Calculated properties

Q: What does HSE give for TlY2Cl7 in Cm, no. 8?
A: The computed band gap is 5.22 eV.

Task: estimate the r²SCAN result for Sr14(O2)15 in P-1, no. 2.
Answer: computed band gap 0.75 eV

Task: estimate the GW (G0W0@r²SCAN) result for cubic Na3PSe4 in I-43m, no. 217 (start: r²SCAN).
Answer: computed band gap 2.97 eV

Task: estimate the r²SCAN result for La3Cu4ThO12 in Im-3.
Answer: net moment 0.00 μB per atom